{"compound": "NiAl24B7N32", "space_group": "P1", "method": "r2SCAN", "bulk modulus [GPa]": 205}
{"compound": "ScNiCu2", "space_group": "R-3m", "method": "r2SCAN", "bulk modulus [GPa]": 140}
{"compound": "orthorhombic TbPdSn", "space_group": "Pnma, #62", "method": "r2SCAN", "bulk modulus [GPa]": 101}
{"compound": "tetragonal PrMo2Si2C", "space_group": "P4/mmm, #123", "method": "r2SCAN", "bulk modulus [GPa]": 179}
{"compound": "kotoite-type Mg3(BO3)2", "method": "r2SCAN+rVV10", "bulk modulus [GPa]": 139}
{"compound": "monoclinic Y2RhGa", "space_group": "P2_1/m, #11", "method": "r2SCAN", "bulk modulus [GPa]": 80}
{"compound": "tetragonal Tm5Rh4Ge10", "space_group": "P4/mbm, #127", "method": "r2SCAN", "bulk modulus [GPa]": 121}
{"compound": "triclinic Ga2GeO5", "space_group": "P-1, #2", "method": "r2SCAN+rVV10", "bulk modulus [GPa]": 161}